{"formula": "PaOBrCl", "sg": "R3m", "xc": "DFT-HSE06", "theoretical minimum direct band gap [eV]": 2.22}
{"formula": "Ta₂Cs₄S₁₁", "sg": "Pca2₁", "xc": "DFT-HSE06", "theoretical minimum direct band gap [eV]": 2.65, "theoretical Eg (with SOC) [eV]": 2.63, "theoretical direct band gap with SOC [eV]": 2.63}